Crystal  Symmetry  Case  Theory  Remark  Result
Fe11O12  P-1  -  PBEsol+DMFT at 600 K, paramagnetic  -  largest instantaneous local moment along one axis by DMFT 4.80 μB
RbYMnWO6  P21  -  r2SCAN+U  -  largest atomic moment 4.03 μB; magnetisation 0.00 T; lead of parallel spins over the best other order -4 meV per magnetic atom
Al7Hf6  R-3m  -  r²SCAN  -  volume 18.1 Å³ per atom
VMgP4O12  C2/c  -  HSE  the magnetic order is undecided  net magnetic moment 0.17 μB per atom
ScNi3Ge2  P63/mmc  -  r²SCAN  -  bulk modulus 142 GPa
Ca6Au5  Immm  -  r²SCAN  -  shear modulus 18 GPa; Young's modulus 48 GPa
cryolite-type sodium hexafluoroindate  -  -  r²SCAN  -  volume 13.3 Å³ per atom
Li4Fe3AlO8  R-3m  -  r2SCAN+U  -  largest atomic moment 3.99 μB; magnetisation 0.00 T; lead of parallel spins over the best other order -3 meV per magnetic atom
ZrSi2O6  C2/c  (110) face  r²SCAN  -  ionization potential 7.16 eV
CoZrGe2  Pbam  -  r²SCAN  -  net magnetic moment 0.00 μB per atom
perovskite MoCaO3  -  -  r2SCAN+U  -  lead of the lowest order, collinear or not, over parallel spins 39 meV per magnetic atom
half-Heusler PdYSb  F-43m  -  r²SCAN  -  relative energy of the ZrBeSi-type form 112 meV per atom